At the harmonic transition-state theory on optB88-vdW//rev-vdW-DF2 level, the reaction MoO2I2* → MoOI2* + O* on Mo(110) precovered with 14.3 Al per nm² (1.12 nm² cell) (remark: the same calculation in rev-vdW-DF2 missed its lab check on clean surfaces' barriers; may be too fast, as any rise to the separated fragments isn't counted) shows a log10 of the reaction probability per collision from the gas (300 °C) of 0.0. According to harmonic transition-state theory on RPBE//rev-vdW-DF2, CH₃CH(CH₃)OH* → CH₃CH(CH₃)O* + H* on Ru(0001) already carrying 2.0 × 10¹⁴ CH₂CHCHCH₂/cm² (simulation cell of 1.02 nm² in the surface plane) (remark: any barrier to entering the layer is left out; may be too fast, as any rise to the separated fragments isn't counted) has a log10 of the reaction probability per collision from the gas (300 °C, if the layer doesn't block it) of -11.1. According to harmonic transition-state theory on r2SCAN+rVV10//rev-vdW-DF2, the reaction Ir(acac)3* → Ir(CH₃C(O)CC(CH₃)O)(acac)2* + H* on Ir(111) predosed with 3.7 CO per nm² (1.61 nm² cell, acac: acetylacetonate) (remark: the same calculation in rev-vdW-DF2 missed its lab check on clean surfaces' barriers; any barrier to entering the layer is left out; may be too fast, as any rise to the separated fragments isn't counted) has a log10 of the reaction probability per collision from the gas (300 °C, if the layer doesn't block it) of 0.0.